With GGA-PBE, we obtain for the neutral Ga vacancy (7-fold site) in Ga4Ru3 in P-1, triclinic (cell size N_atoms = 35) a density of electronic states g(E) within roughly 0.4 eV on either side of the Fermi level of 0.728 states/eV per atom.
With DFT-LDA, we obtain for Sn3Se5S in R3, rhombohedral (remark: doubtful: it includes the strain energy of another functional's geometry) an E_form of -0.36 eV per atom.
Calculations on a Re-for-W substitution in tungsten hemiboride in I4/mcm, tetragonal (25% Re-doped, under -2% (001) epitaxial strain) with GGA-PBE yield a unit-cell edge length a of 5.470 angstrom, a lattice constant c of 4.822 angstrom, an average bond length at the dopant site (15 nearest neighbors) of 2.744 angstrom and a relative variation of the volume per atom of -1.221 %.
With HSE06@PBE, we obtain for the neutral O vacancy in antifluorite dipotassium monoxide in Fm-3m, cubic (cell size N_atoms = 48) a theoretical maximum gap around the Fermi energy of 2.345 eV and a theoretical electronic gap between occupied and empty levels of 1.210 eV.
With HSE06@PBE, we obtain for the (010) surface plane of ordered Ga0.75Al0.25As0.5P0.5 in Cm, monoclinic (3.9 Å thick) a theoretical VBM–CBM gap of 2.53 eV.
Calculations on neutral antisite Sb on the Te sublattice (next to 1 Bi and 2 Sb) in a sheet of BiSbSTe2 (20-atom cell, chemical potentials of the pure elements) with GGA-PBEsol (remark: doubtful) yield a formation enthalpy of 1.19 eV.
With PBE+D3, we obtain for the (10-10) surface plane of wurtzite gallium mononitride in P63mc, hexagonal (5.6 Å thick) (remark: doubtful: it includes the strain energy of another functional's geometry) a surface formation energy of 1.78 J/m^2.
With GGA-PBEsol, we obtain for the (100) surface of ZrTiGeSi3 in C2 (6.5 Å film) a surface formation energy of 1.81 J/m^2.
With r²SCAN+D3(BJ), we obtain for a two-dimensional structure of ordered Hf0.5Zr0.5S1.5Te0.5 in Cm, monoclinic (3 ML) a cleaving energy of 0.32 J/m^2.
Calculations on a Sn-for-Ti substitution in FeTiSr2O6 in P4/mmm, tetragonal (1 out of 4) with GGA-PBEsol yield an energy of substitution of 5.16 eV.
Calculations on the (11-20) surface plane of PbTaSe2 in P-6m2, hexagonal (8.5 Å thick) with DFT-LDA yield a mean distance to the closest neighbouring atom of 2.616 angstrom, a vertical distance between the film's topmost and bottommost nuclei of 7.113 angstrom and a shortest interatomic distance d_min of 2.439 angstrom.
Calculations on the (110) surface plane of ZnLi2Ge in F-43m, cubic (4.3 Å thick) with GGA-PBE (remark: doubtful: it includes the strain energy of another functional's geometry) yield a surface formation energy of 0.58 J/m^2.
With r²SCAN, we obtain for an Ag-for-Pt substitution (next to 4 Bi, 3 Lu and 1 Sc) in Bi2Pt2ScLu in R3m, rhombohedral (1 out of 8) a unit-cell edge length a of 4.654 angstrom, a lattice constant c of 22.83 angstrom, an average bond length at the dopant site (8 nearest neighbors) of 2.907 angstrom and a relative variation of the volume per atom of 1.324 %.
With GGA-PBEsol, we obtain for the (110) surface of PdZnAl in F-43m (10.4 Å film) a workfunction of 4.37 eV.
With r²SCAN, we obtain for the (010) surface plane of aluminum orthoniobate in Pbcn, orthorhombic (16.9 Å thick) an electron affinity (EA) of 3.97 eV.
With HSE, we obtain for the (10-11) surface of C4Si in R-3m (9.5 Å film) a workfunction of 5.11 eV.
With r²SCAN, we obtain for the (001) surface plane of elemental sodium in Pm-3n, cubic (14.1 Å thick) a density of electronic states g(E) within roughly 0.2 eV on either side of the Fermi level of 0.484 states/eV per atom.
With HSE, we obtain for the neutral Hf vacancy in yttrium hafnate in C2/m, monoclinic (cell size N_atoms = 33) a theoretical electronic gap between occupied and empty levels of 0.428 eV, a total spin moment ms of the cell of 4 μB and a max. atomic spin moment ms of 0.800 μB.
With GGA-PBE, we obtain for the (110) surface plane of Hg2K in Imma, orthorhombic (4.5 Å thick) a workfunction of 2.78 eV.
Calculations on the (11-20) surface plane of rubidium hexafluoroantimonate in R-3, rhombohedral (3.9 Å thick) with DFT-LDA yield an electron affinity (EA) of 4.34 eV.
With GGA-PBE, we obtain for the (010) surface plane of VTiSi4 in Amm2, orthorhombic (5.2 Å thick) a surface formation energy of 1.89 J/m^2.
With HSEsol, we obtain for the (11-20) surface plane of 2H-copper indium oxide (8.4 Å thick) a valence band maximum below the vacuum level of 5.54 eV.
Calculations on ZnCo2MnF8 in Pm, monoclinic with GGA-PBE yield a max. atomic spin moment ms of 4.478 μB and an alloy formation enthalpy from the P2/m parent compounds Co3ZnF8 and Mn3ZnF8 of 2.443 meV per atom.
With RPBE, we obtain for Ni3Ru3ZrSc in P-4m2, tetragonal a density of electronic states g(E) within roughly 0.4 eV on either side of the Fermi level of 1.034 states/eV per atom.